Relaxed structures from a DFT study of Mo on Si's site in SiC (P63mc); 4H polytype, on the quasi-cubic site of Si

They can include metastable forms, forms that only their symmetry keeps from distorting, and reference structures, such as a clean host or a free molecule. Many lattices were held, and may come from another functional. Learned potentials proposed many of the starting structures, and made any amorphous part.

A supercell with the defect (80 C, 1 Mo and 79 Si atoms, net moment 2 μB), relaxed in HSE06:
160
Lattice="-6.1558 10.6622 0 7.6948 -2.6655 -10.0772 -12.3116 -5.3311 0" pbc="T T T"
Si 1.521 -2.635 -10.074
Si 4.642 -2.632 -10.076
Si -1.519 2.634 -10.074
Si 0.042 5.334 -10.076
C -6.156 -5.326 -8.185
C -3.082 -5.33 -8.186
C -7.694 -2.666 -8.186
C -4.617 -2.664 -8.187
C -1.539 -2.665 -8.188
C 1.539 -2.661 -8.186
C 4.62 -2.66 -8.186
C -9.23 0 -8.187
C -6.156 -0.003 -8.186
C -3.077 0.001 -8.187
C 0.002 0.002 -8.186
C 3.077 0 -8.189
C -10.772 2.666 -8.189
C -7.696 2.665 -8.19
C -4.62 2.662 -8.189
C -1.535 2.664 -8.186
C 1.54 2.667 -8.188
C -6.161 5.33 -8.189
C 0.006 5.332 -8.186
C -3.077 5.332 -8.104
Si -4.619 -6.22 -7.559
Si -6.155 -3.551 -7.555
Si -3.08 -3.553 -7.557
Si 0.001 -3.555 -7.56
Si -7.695 -0.89 -7.557
Si -4.616 -0.89 -7.556
Si -1.538 -0.888 -7.56
Si 1.538 -0.886 -7.555
Si 4.616 -0.885 -7.558
Si -9.234 1.776 -7.559
Si -6.158 1.775 -7.559
Si -3.078 1.779 -7.56
Si 0.002 1.776 -7.555
Si 3.076 1.776 -7.56
Si -7.698 4.442 -7.56
Si 1.543 4.442 -7.556
Si 0 7.109 -7.558
Si -4.624 4.439 -7.546
Si -1.532 4.44 -7.546
Si -3.078 7.115 -7.546
C -7.699 -6.219 -5.665
C -9.238 -3.556 -5.666
C -6.155 -3.552 -5.656
C -3.08 -3.553 -5.658
C -10.771 -0.889 -5.661
C -7.696 -0.889 -5.663
C -4.617 -0.89 -5.657
C -1.539 -0.888 -5.665
C 1.537 -0.888 -5.66
C -12.313 1.777 -5.661
C -9.235 1.777 -5.663
C -6.158 1.778 -5.667
C -3.079 1.782 -5.666
C -0.001 1.776 -5.661
C -10.775 4.442 -5.664
C -7.695 4.441 -5.667
C -4.625 4.438 -5.652
C -1.531 4.44 -5.651
C -6.152 7.106 -5.666
C -3.078 7.116 -5.652
Si -6.16 -5.334 -5.046
Si -7.701 -2.667 -5.046
Si -4.616 -2.664 -5.026
Si -1.532 -2.666 -5.048
Si -12.309 0.001 -5.035
Si -9.233 0.001 -5.039
Si -6.157 0.005 -5.047
Si -3.076 0.007 -5.048
Si 0 0.001 -5.039
Si 3.076 0 -5.04
Si -13.85 2.667 -5.037
Si -10.773 2.666 -5.04
Si -7.695 2.666 -5.043
Si -4.619 2.665 -5.037
Si -1.538 2.667 -5.037
Si 1.537 2.666 -5.04
Si -9.231 5.328 -5.048
Si -6.157 5.33 -5.038
Si -3.078 5.332 -5.044
Si -4.616 7.998 -5.037
C -10.778 -2.667 -3.151
C -7.708 -2.671 -3.163
C -6.158 0.011 -3.164
C -3.074 0.013 -3.163
C -7.693 2.666 -3.154
C -12.321 5.321 -3.163
C -9.224 5.323 -3.164
C -3.078 5.329 -3.151
C -7.681 7.992 -3.163
C -9.235 -5.333 -3.149
C -4.616 -2.666 -3.105
C -12.31 0.001 -3.146
C -9.234 0 -3.148
C 0 -0.001 -3.148
C -13.85 2.662 -3.149
C -10.772 2.665 -3.149
C -4.617 2.664 -3.149
C -1.539 2.668 -3.149
C -6.156 5.331 -3.149
C -4.614 7.995 -3.149
Si -10.773 -4.442 -2.52
Si -7.695 -4.444 -2.525
Si -12.313 -1.775 -2.519
Si -9.242 -1.778 -2.521
Si -6.191 -1.757 -2.542
Si -3.04 -1.755 -2.541
Si -13.851 0.886 -2.52
Si -10.772 0.889 -2.518
Si -7.695 0.894 -2.522
Si -4.615 0.888 -2.523
Si -1.535 0.896 -2.519
Si -12.314 3.547 -2.519
Si -15.386 3.552 -2.52
Si -9.229 3.55 -2.522
Si -6.155 3.554 -2.521
Si -3.078 3.554 -2.52
Si -10.772 6.178 -2.542
Si -7.693 6.22 -2.524
Si -4.614 6.219 -2.52
Si -6.147 8.885 -2.52
C -6.294 -1.697 -0.675
C -10.771 6.057 -0.675
C -9.089 8.967 -0.674
C -10.77 -4.44 -0.623
C -12.315 -1.77 -0.623
C -9.264 -1.777 -0.625
C -13.854 0.88 -0.623
C -10.774 0.889 -0.622
C -7.707 0.906 -0.625
C -4.615 0.889 -0.625
C -1.521 0.916 -0.623
C -12.323 3.527 -0.624
C -9.223 3.533 -0.625
C -15.379 3.552 -0.623
C -6.154 3.555 -0.624
C -3.079 3.554 -0.623
C -13.85 6.218 -0.626
C -7.691 6.22 -0.625
C -4.613 6.219 -0.623
C -6.122 8.887 -0.624
Mo -10.774 7.993 -0.098
Si -12.306 -5.329 -0.002
Si -13.848 -2.653 0
Si -10.789 -2.665 -0.001
Si -7.738 -2.665 0
Si -12.313 0.002 -0.001
Si -9.239 0 -0.002
Si -16.913 2.664 -0.001
Si -13.855 2.65 0
Si -10.772 2.66 -0.002
Si -7.692 2.666 0.001
Si -4.618 2.667 -0.003
Si -15.391 5.328 -0.003
Si -12.331 5.292 0.001
Si -6.152 5.33 -0.002
Si -3.08 5.327 -0.001
